At the r2SCAN+rVV10 level, K2TaCl6 in Fm-3m shows a magnetic moment on the tantalum atom of 0.55 μ_B. According to r²SCAN, WFe5 in F-43m has a magnetic moment on the tungsten atom of -0.75 μ_B. At the r²SCAN level, Sr2CoRhIn4 in Amm2 shows a magnetic moment on the cobalt atom of 1.67 μ_B and a magnetic moment on the rhodium atom of -0.06 μ_B. According to r2SCAN+rVV10, Pb₂NpS₄ in Pbam has a magnetic moment on the neptunium atom of 2.94 μ_B. According to r²SCAN, NbCo₂Pt in P4/mmm has a magnetic moment on the niobium atom of -0.35 μ_B and a magnetic moment on the cobalt atom of 0.83 μ_B. According to r²SCAN, Sc2Ni9Al in P4/mmm has a magnetic moment on the scandium atom of -0.08 μ_B and a magnetic moment on the aluminum atom of -0.03 μ_B. At the r²SCAN level, TiCo₅ in Cmmm shows a magnetic moment on the titanium atom of -0.63 μ_B. According to r²SCAN, La₆In₂Ga in P-62m has a magnetic moment on the indium atom of -0.12 μ_B and a magnetic moment on the gallium atom of -0.10 μ_B. According to r2SCAN+U, LaCe₂O₄I in P4/mmm has a magnetic moment on the cerium atom of 0.92 μ_B. At the r²SCAN level, Li₃AmS₃ in R-3 shows a magnetic moment on the americium atom of 5.87 μ_B and a magnetic moment on the sulfur atom of -0.07 μ_B. At the r²SCAN level, Am(CN₂)Cl in P2₁/m shows a magnetic moment on the americium atom of 5.62 μ_B. According to r2SCAN+U, V(PO₄)F in C2/c has a magnetic moment on the vanadium atom of 0.82 μ_B.